## CrCoY2O6 (No. 148)
DFT-PBEsol results
incompressibility: 209 GPa

## Xe (No. 225), at a pressure of 4 GPa
CHGNet 0.3.0+D3(BJ) (machine-learned potential) results
incompressibility: 39 GPa
lab value: Xe (solid, Fm-3m) at ambient pressure: bulk modulus 3.6 GPa (low-temperature solid)

## AuMo3 (No. 223)
DFT-PBEsol results
incompressibility: 266 GPa

## ordered ZnS0.25Se0.75 (No. 156)
DFT-PBEsol results
incompressibility: 68 GPa

## Sc4P3Bi (Pm-3m), on the lattice of Y4P3Bi
DFT-PBEsol results
incompressibility: 41 GPa

## In4GaP4As (I-4m2)
MACE-MPA-0 (machine-learned potential) results
incompressibility: 66 GPa

## IrAlF6 (R-3)
DFT-PBEsol results
incompressibility: 46 GPa

## AlTlRh4Sc2 (No. 123)
DFT-PBEsol results
incompressibility: 173 GPa

## LuTeSe2O (No. 129)
MACE-MPA-0 (machine-learned potential) results
incompressibility: 43 GPa

## rocksalt ZrN
DFT (r2SCAN) results
incompressibility: 264 GPa
lab value: bulk modulus 248 GPa

## NbTeSe (No. 164)
rVV10 results
incompressibility: 39 GPa

## CuMn4C2As (No. 187), lattice parameters set to Mn4AuC2As values
DFT-PBEsol results
incompressibility: 142 GPa

## Sn2ZrS4Se2 (No. 8)
PET-OMat-S+D3(BJ) (machine-learned potential) results
incompressibility: 31 GPa

## In4PSb3 (I-42m)
PET-OMAD-S (machine-learned potential) results
incompressibility: 47 GPa

## Fe3N2 (R-3c)
DFT-PBEsol results
incompressibility: 328 GPa

## Cu2RhFe (No. 123)
DFT (r2SCAN) results
incompressibility: 186 GPa

## W2LaSiGeC (No. 99)
PET-OMat-S (machine-learned potential) results
incompressibility: 156 GPa

## PbCd3Se4 (No. 221), lattice parameters set to Cd3PbS4 values
PET-MAD-S 1.6 (machine-learned potential) results
incompressibility: 98 GPa

## Pb4Ni3Pt2 (No. 156), lattice parameters set to Pt2Ni3Sn4 values
MACE-MPA-0 (machine-learned potential) results
incompressibility: 154 GPa

## MoTa (No. 227)
DFT (LDA) results
incompressibility: 258 GPa

## post-perovskite MgGeO3 (Cmcm)
DFT-PBEsol results
incompressibility: 181 GPa
lab value: MgGeO3 (ilmenite, R-3): bulk modulus 195 GPa (powder, isothermal, diamond anvil cell XRD)

## Rb3ClBr2 (No. 164), lattice parameters set to Cs3ClBr2 values
DFT (LDA) results
incompressibility: 10 GPa

## Sm3InO (Pm-3m)
MACE-MPA-0 (machine-learned potential) results
incompressibility: 78 GPa

## AuCoBa4 (No. 12), lattice parameters set to Ba4PtAu values
DFT-PBEsol results
incompressibility: 9 GPa

## C14H26PdO6 (No. 2)
rVV10 results
incompressibility: 12 GPa

## CuY3O6 (No. 2)
DFT-PBEsol results
incompressibility: 149 GPa

## GaCd2LiS4 (No. 82)
MACE-MPA-0 (machine-learned potential) results
incompressibility: 47 GPa

## Ti3Hf3GeSi2 (No. 189)
PET-OMat-S (machine-learned potential) results
incompressibility: 136 GPa

## MgAg2GeSe3Te (No. 8)
PET-OMat-S (machine-learned potential) results
incompressibility: 42 GPa

## AuSr2AsO6 (No. 12)
DFT (r2SCAN) results
incompressibility: 127 GPa

## Ge4Sn2SeTe5 (No. 156)
MACE-MPA-0 (machine-learned potential) results
incompressibility: 28 GPa

## FeAgCo4 (No. 25)
MACE-MPA-0 (machine-learned potential) results
incompressibility: 150 GPa